Computed values

La₂Ti₂SiO₉ [C2/m, #12], point defect Mg_La, Wyckoff 4i, at 0.11 0 0.69 in direct coordinates
functional: r²SCAN with HSE06 band edges
remark: further charges may be stable
300 K emission peak width (FWHM) for capture of a CBM electron by the 0 charge state: 0.74 eV

TaI₂Cl₂ [Immm, #71], point defect V_I, Wyckoff position 4j (0.5, 0, 0.19)
functional: r²SCAN+rVV10 with HSE06 band edges
remark: further charges may be stable
PL band width W(300 K) for hole capture by the 0 state: 0.23 eV

ordered Hf₀.₂₅Ti₀.₇₅O₂ [P-1, #2], point defect Cr_Hf
functional: r²SCAN with HSE06 band edges
300 K emission peak width (FWHM) for capture of a CBM electron by the 0 charge state: 0.67 eV

LuBi₃O₆ [R-3, #148], point defect Co_Lu, crystallographic site 3a located at 0, 0, 0
functional: r²SCAN with HSE06 band edges
remark: further charges may be stable; Its formation energy is below zero at every Fermi level, so either the crystal takes up this defect in bulk, or a competing phase that would limit it isn't listed
300 K emission peak width (FWHM) for capture of a CBM electron by the +1 charge state: 0.45 eV

Mg₂HgSe₃ [Cc, #9], point defect Se_Hg
functional: r²SCAN+rVV10 with HSE06 band edges
remark: further charges may be stable
300 K emission peak width (FWHM) for capture of a CBM electron by the +1 charge state: 0.45 eV

RbYS₂ [R-3m, #166], point defect Cr_Y
functional: r²SCAN+rVV10 with HSE06 band edges
remark: further charges may be stable
PL band width W(300 K) for hole capture by the -1 state: 0.47 eV

Cu₂MgSiTe₃S [Cm, #8], point defect F_S
functional: r²SCAN+rVV10 with HSE06 band edges
PL band width W(300 K) for hole capture by the 0 state: 0.45 eV

ScGeSbO₆ [P4₂nm, #102], point defect Cr_Sc
functional: r²SCAN with HSE06 band edges
remark: further charges may be stable; Its formation energy is below zero at every Fermi level, so either the crystal takes up this defect in bulk, or a competing phase that would limit it isn't listed
300 K emission peak width (FWHM) for capture of a CBM electron by the +1 charge state: 0.60 eV

Ca₄P₆O₁₉ [P-1, #2], point defect Na_Ca, Wyckoff 2i, at 0.19 0.01 0.63 in direct coordinates
functional: r²SCAN with HSE06 band edges
remark: further charges may be stable
300 K emission peak width (FWHM) for capture of a CBM electron by the 0 charge state: 0.98 eV

Ti(SeO₃)₂ [P2₁/c, #14], point defect Nb_Ti
functional: r²SCAN with HSE06 band edges
remark: further charges may be stable
PL band width W(300 K) for hole capture by the 0 state: 0.64 eV

ordered CdTe₀.₅Se₀.₅ [P-4m2, #115], point defect V_Cd
functional: r²SCAN+rVV10 with HSE06 band edges
remark: further charges may be stable
PL band width W(300 K) for hole capture by the -1 state: 0.22 eV

NbS₃ [P2₁/c, #14], point defect Br_S, on the 4e position, fractional coordinates 0.13, 0.07, 0.92
functional: r²SCAN+rVV10 with HSE06 band edges
PL band width W(300 K) for hole capture by the -1 state: 0.21 eV